| Compound | Symmetry | Case | Method | Remark | Result |
|---|---|---|---|---|---|
| AlB2P2As | Cmc21 | neutral P vacancy (V_P) (next to 2 B), 72-atom cell, from the pure elements | r2SCAN | - | E_f 2.81 eV |
| BeZn4S3Te2(11-20) surface | R3m | 7.9 Å film | EV93 | - | ionization potential (IP) 5.06 eV |
| SrPtCuAs2 | P4/nmm | (100) surface, 4.3 Å film | r2SCAN | - | work function 3.63 eV |
| Na2Li2ZrO4 | C2/m | - | HSE06 | - | lattice constant a 11.01 Å; length of lattice vector b 3.223 Å; lattice constant c 7.761 Å; mass density 3.284 g cm⁻³; average nearest-neighbour interatomic distance 2.049 Å; conventional unit-cell parameter β 127.8 deg |
| Pd4Au3Sn2(010) surface | C2/m | 6.2 Å film | PBEsol | doubtful | density of states within about 0.2 eV of the Fermi energy 0.379 states/eV per atom |
| La2Y2Sc2O9 | Cm | substitutional Ti on the Y site (Ti_Y) (5-fold site), 1 in 4 | HISS | - | computed largest eigenvalue gap in the neighborhood of the Fermi level 4.115 eV; computed highest occupied to lowest unoccupied eigenvalue gap 1.393 eV; net μ_spin per cell 1 μ_B; max. atomic spin moment ms 0.070 μ_B |
| MgCu2In | P63/mmc | neutral Cu vacancy (V_Cu), 32-atom cell, from the pure elements | OFR2 | doubtful: it includes the strain energy of another functional's geometry | E_f 0.64 eV |
| Al4N3P(11-20) surface | P3m1 | 4.9 Å film | r2SCAN | - | electron affinity χ 3.38 eV |
| Ca2MgNi2O6 | Amm2 | - | r2SCAN | doubtful: the cell and its end members may not have kept one structure | ΔE_mix vs. I4/mmm Ca3Ni2O6 and I4/mmm Mg3Ni2O6 2.662 meV atom⁻¹ |
| ordered Zr0.5Ti0.5FeIrAl | P-4m2 | substitutional Zn on the Fe site (Zn_Fe), 1 in 8 | r2SCAN | - | lattice constant a 4.298 Å; lattice constant c 6.112 Å; average bond length at the dopant site (14 nearest neighbors) 2.833 Å; atomic volume change ΔΩ/Ω0 1.102 % |
| Hf2ZrIrAu2Al3 | Amm2 | substitutional Ti on the Zr site (Ti_Zr), 1 in 4 | HSE06 | - | density of states within about 0.4 eV of the Fermi energy 0.401 states/eV per atom |
| ordered In0.4Ga0.6P0.2As0.8 | Imm2 | - | LDA | doubtful: the gap is so narrow that the bands may be crossed or inverted | computed Eg^dir 0.022 eV |